DFT results

CCCCHO adsorbed on Ru(10-11) was studied in rev-vdW-DF2, where its closest C(ads)–Ru(surf) contact equals 2.03 Å, its closest O(ads)–Ru(surf) contact equals 2.11 Å, its d_max(C-C) within the adsorbate equals 1.42 Å, its C–H bond distance in the adsorbate equals 1.10 Å and its C–O bond distance in the adsorbate equals 1.27 Å.